- CaGeO3 wollastonite in P-1, Cu substituting for Ge (site 2 of 3), 1 in 6: r2SCAN M_tot per cell 3 μ_B, largest local magnetic moment (spin contribution) 1.085 μ_B
- tetragonal K2NaTiOF5 in I4mm, (100) slab, thickness t = 11.7 Å: AM05 (remark: doubtful: it includes the strain energy of another functional's geometry) surface energy γ 0.40 J/m^2
- Ca4CuAg3Te4F4 in I-42m: SOGGA conduction-band effective mass 0.20 mₑ
- L12 CrPt3 in Pm-3m, (311) slab, thickness t = 7.0 Å: HSE06 (remark: doubtful: it includes the strain energy of another functional's geometry) surface energy γ 2.06 J/m^2